[MACE-MPA-0 (machine-learned potential)] Hf6Ga2B [P4/mmm]: E_form = -0.29 eV atom⁻¹
[DFT-PBEsol] Ag2NiGeSe4 [I-4], spins ferromagnetic: E_form = -0.14 eV atom⁻¹